Computed values

Q: What does optB88-vdW//r²SCAN+rVV10 give for bis(ethylcyclopentadienyl)ruthenium adsorbed on hydroxylated m-HfO2(-111) (2.3 terminal OH/nm², 2.3 bridging OH/nm²) (1.31 nm² cell) (remark: not checked against measurements)?
A: The molecular adsorption energy (negative if bound) is -1.16 eV.

Task: estimate the rev-vdW-DF2//r²SCAN+rVV10 result for tetraisopropoxohafnium adsorbed on Si(100)-2×1:H, with a single H on every dimer atom (2.36 nm² cell) (remark: not checked against measurements).
Answer: molecular adsorption energy (negative if bound) -0.73 eV

Q: What does ωB97M-V//r²SCAN+rVV10 give for bis(ethylcyclopentadienyl)ruthenium adsorbed on a full inhibitor layer of (dimethylamino)dimethyl(3,3,3-trifluoropropyl)silane (bound by SiMe2(C2H4CF3)(NMe2) + H* → SiC5H10F3* + C2H7N; 2.1 per nm²) on amorphous SiO2 surface with an OH density of 4.1 nm⁻² (1.45 nm² cell) (remark: not checked against measurements; one patch of a glass that a learned potential made; the slab has a lower form)?
A: The molecular adsorption energy (negative if bound) is -0.94 eV.

Q: What does optB88-vdW//r²SCAN+rVV10 give for bis(ethylcyclopentadienyl)ruthenium adsorbed on a full inhibitor layer of aniline (bound by aniline → C6H6N* + ½ H2; 3.3 per nm²) on pristine Ru(10-10) (0.92 nm² cell) (remark: not checked against measurements; crowded by its periodic images; its electronic state is in doubt; r2SCAN+rVV10's magnetism here may be an artefact)?
A: The molecular adsorption energy (negative if bound) is -1.27 eV.

Q: What does optB88-vdW//r²SCAN+rVV10 give for (ethylcyclopentadienyl)(pyrrolyl)ruthenium adsorbed on a full inhibitor layer of acetylacetone (enol) (bound by Hacac → C5H7O2* + ½ H2; 3.4 per nm²), less one molecule per cell, on bare TiN(100) (1.78 nm² cell) (remark: not checked against measurements)?
A: The molecular adsorption energy (negative if bound) is -0.84 eV.

Task: estimate the rev-vdW-DF2//r²SCAN+rVV10 result for tricarbonyl(trimethylenemethane)ruthenium adsorbed on a full inhibitor layer of HCOOH (bound by HCOOH → CHO2* + ½ H2; 6.7 per nm²), less one molecule per cell, on pristine Cu(111) (1.48 nm² cell) (remark: not checked against measurements).
Answer: molecular adsorption energy (negative if bound) -0.64 eV

Task: estimate the r²SCAN+rVV10 result for H2 adsorbed on amorphous Ta2O5 with 4.7 OH/nm², functionalized by O-H* + MoO2Br2 → O-MoO2Br* + HBr (1.27 nm² cell) (remark: not checked against measurements; one patch of a glass that a learned potential made; the precursor's own reaction is doubtful; the reference surface relaxed to a lower form; the slab has a lower form).
Answer: molecular adsorption energy (negative if bound) -0.10 eV

Task: estimate the HSE06-D3(BJ)//r²SCAN+rVV10 result for tricarbonyl(trimethylenemethane)ruthenium adsorbed on a full inhibitor layer of aniline (bound by aniline → C6H6N* + H*; 2.7 per nm²) on bare amorphous Al2O3 surface (1.11 nm² cell) (remark: not checked against measurements; one patch of a glass that a learned potential made).
Answer: molecular adsorption energy (negative if bound) -1.08 eV

Q: What does rev-vdW-DF2//r²SCAN+rVV10 give for bis(ethylcyclopentadienyl)ruthenium adsorbed on a full inhibitor layer of butanethiol (bound by BuSH → C4H9S* + ½ H2; 6.1 per nm²) on pristine W(110) (1.48 nm² cell) (remark: not checked against measurements)?
A: The molecular adsorption energy (negative if bound) is -0.40 eV.

Task: estimate the RPBE//r²SCAN+rVV10 result for H2O adsorbed on a full inhibitor layer of aniline (bound by aniline + OH* → C6H6N* + H2O; 3.8 per nm²) on disordered RuO2 adlayer on Ru(0001) with surface OH coverage of 3.8 per nm² (model of native RuOx on Ru) (1.57 nm² cell) (remark: r2SCAN+rVV10 missed its lab check on layers' densities and losses; its electronic state is in doubt; one patch of a glass that a learned potential made).
Answer: molecular adsorption energy (negative if bound) -0.11 eV

Q: What does HSE06-D3(BJ)//r²SCAN+rVV10 give for HfCl4 adsorbed on a full inhibitor layer of bis(dimethylamino)dimethylsilane (bound by SiMe2(NMe2)2 + H* → SiC4H12N* + C2H7N; 2.0 per nm²), less one molecule per cell, on amorphous MoO3 with 4.1 OH/nm² (model of the native oxide on Mo) (1.46 nm² cell) (remark: not checked against measurements; one patch of a glass that a learned potential made)?
A: The molecular adsorption energy (negative if bound) is -1.17 eV.

Q: What does optB88-vdW//r²SCAN+rVV10 give for tetrakis(dimethylamido)titanium adsorbed on a full inhibitor layer of acetylacetone (enol) (bound by Hacac + OH* → C5H7O2* + H2O; 2.0 per nm²), less one molecule per cell, on amorphous TiO2 surface with an OH density of 4.1 nm⁻² (1.46 nm² cell) (remark: not checked against measurements; one patch of a glass that a learned potential made)?
A: The molecular adsorption energy (negative if bound) is -1.16 eV.

Q: What does optB88-vdW//r²SCAN+rVV10 give for bis(ethylcyclopentadienyl)ruthenium adsorbed on a full inhibitor layer of octylphosphonic acid (bound by OctPO3H2 + NH2* → PC8H18O3* + NH3; 4.3 per nm²) on amorphous Si3N4 with 4.3 NH2 and 4.3 NH per nm² (1.16 nm² cell) (remark: not checked against measurements; one patch of a glass that a learned potential made; the slab has a lower form)?
A: The molecular adsorption energy (negative if bound) is -0.82 eV.

Task: estimate the rev-vdW-DF2//r²SCAN+rVV10 result for MoO2Cl2 adsorbed on a full inhibitor layer of butanethiol (bound by BuSH + OH* → C4H9S* + H2O; 5.8 per nm²), less one molecule per cell, on hydroxylated hexagonal La2O3(0001) slab with a surface OH concentration of 10.0 nm⁻² (1.20 nm² cell) (remark: not checked against measurements; the slab has a lower form; the surface has many forms, and lower ones may exist).
Answer: molecular adsorption energy (negative if bound) -0.49 eV

Q: What does optB88-vdW//r²SCAN+rVV10 give for tricarbonyl(trimethylenemethane)ruthenium adsorbed on a full inhibitor layer of 3-hexyne (bound by hexyne + H* → C6H11*; 2.8 per nm²) on wurtzite CoO(0001) with 5.7 bridging OH per nm² (a model of cobalt's native oxide) (1.40 nm² cell) (remark: not checked against measurements; this method nearly closes the oxide's gap)?
A: The molecular adsorption energy (negative if bound) is -0.51 eV.

Q: What does r²SCAN+rVV10 give for H2 adsorbed on amorphous WO3 with 4.1 OH per nm² (a model of tungsten's native oxide), carrying the product of O-H* + MoOCl4 → O-MoOCl3* + HCl (1.46 nm² cell) (remark: not checked against measurements; one patch of a glass that a learned potential made; the precursor's own reaction is doubtful; the reference surface relaxed to a lower form)?
A: The molecular adsorption energy (negative if bound) is -0.11 eV.